DFT results

## Hf2SiAs3 (space group P-4m2, tetragonal)
r2SCAN results
electronic DOS in a window of about ±0.2 eV centered on the Fermi energy: 0.283 states/eV per atom
Drude ħω_p (rms average over x, y and z): 3.883 eV
bare in-plane plasma frequency ωp,ab: 4.551 eV
c-axis Drude plasma frequency: 1.953 eV
product of resistivity and electron mean free path, averaged over directions: 22.16 10⁻¹⁶ Ω m²
in-plane ρλ product: 16.46 10⁻¹⁶ Ω m²

## ordered Hf0.5Ti0.5Au (space group P4mm, tetragonal), under biaxial strain of -2.25% in the (001) plane, other dimensions fixed
PBEsol results
electronic DOS in a window of about ±0.2 eV centered on the Fermi energy: 0.493 states/eV per atom
average Fermi velocity: 4.547 10⁵ m/s
E_strained − E_unstrained: 20.21 meV atom⁻¹
mean in-plane normal stress in the tension-positive convention: -8.692 GPa

## BaMg3La2 (space group P4/mmm, tetragonal), [110] axis strained uniaxially by -3%
PBEsol results
electronic DOS in a window of about ±0.2 eV centered on the Fermi energy: 0.924 states/eV per atom
E_strained − E_unstrained: 4.085 meV atom⁻¹
tension-positive uniaxial stress: -1.360 GPa

## Y3AsS2 (space group P-3m1, trigonal)
LDA results
electronic DOS in a window of about ±0.2 eV centered on the Fermi energy: 0.360 states/eV per atom

## HfReB2 (space group Amm2, orthorhombic)
PBEsol results
electronic DOS in a window of about ±0.2 eV centered on the Fermi energy: 0.425 states/eV per atom
average Fermi velocity: 4.415 10⁵ m/s
modulus of rigidity (Hill average): 166.7 GPa
aggregate Young's modulus Y (VRH): 417.5 GPa
Drude ħω_p (rms average over x, y and z): 4.875 eV
product of resistivity and electron mean free path, averaged over directions: 10.77 10⁻¹⁶ Ω m²

## CoAsS (space group Pmn21), +1.2% shear strain between [010] and [001]
PBEsol results
electronic DOS in a window of about ±0.2 eV centered on the Fermi energy: 0.087 states/eV per atom
E_strained − E_unstrained: 0.873 meV atom⁻¹
shear stress τ: 1.635 GPa

## AgPdCuSn (space group I-4m2, tetragonal)
HSEsol results
electronic DOS in a window of about ±0.2 eV centered on the Fermi energy: 0.289 states/eV per atom
average Fermi velocity: 11.44 10⁵ m/s

## Hf4Al3 (space group P6/mmm, hexagonal)
WC results
electronic DOS in a window of about ±0.2 eV centered on the Fermi energy: 0.426 states/eV per atom

## SrCaPt2Ga (space group Imm2, orthorhombic)
HSE06 results
electronic DOS in a window of about ±0.2 eV centered on the Fermi energy: 0.287 states/eV per atom

## VIr3 (space group P63/mmc, hexagonal)
r2SCAN results
remark: doubtful
electronic DOS in a window of about ±0.2 eV centered on the Fermi energy: 0.353 states/eV per atom

## B19 MoIr (space group Pmma), +2% biaxial strain in the (001) plane
vdW-DF2 results
electronic DOS in a window of about ±0.2 eV centered on the Fermi energy: 0.799 states/eV per atom
average Fermi velocity: 5.105 10⁵ m/s
E_strained − E_unstrained: 20.13 meV atom⁻¹
mean in-plane normal stress in the tension-positive convention: 9.626 GPa

## VBiTe (space group Pmn21)
PBEsol results
remark: not the ground state
electronic DOS in a window of about ±0.2 eV centered on the Fermi energy: 0.598 states/eV per atom
spin polarization near EF: -52.20 %
modulus of rigidity (Hill average): 36.52 GPa
aggregate Young's modulus Y (VRH): 93.90 GPa
maximum atom-resolved spin moment: 1.798 Bohr magnetons
Hill-averaged Poisson ratio: 0.286

## Hf2TaWC4 (space group Cmmm, orthorhombic)
TPSS results
electronic DOS in a window of about ±0.2 eV centered on the Fermi energy: 0.299 states/eV per atom

## BaCaZn2Cd2 (space group P-3m1, trigonal)
PBEsol results
electronic DOS in a window of about ±0.2 eV centered on the Fermi energy: 0.870 states/eV per atom
modulus of rigidity (Hill average): 8.29 GPa
aggregate Young's modulus Y (VRH): 23.15 GPa
C11: 69.17 GPa
C12: 34.81 GPa
C13: 26.65 GPa

## GaAl2NAs2 (space group Imm2, orthorhombic)
PBEsol results
electronic DOS in a window of about ±0.2 eV centered on the Fermi energy: 0.038 states/eV per atom
modulus of rigidity (Hill average): 49.04 GPa
aggregate Young's modulus Y (VRH): 124.6 GPa
Hill-averaged Poisson ratio: 0.271
vL (polycrystal): 5.957 km/s
shear sound speed (polycrystalline): 3.341 km/s

## Sc2HfNbGe2 (space group P-4m2)
LDA+SOC results
electronic DOS in a window of about ±0.2 eV centered on the Fermi energy: 0.840 states/eV per atom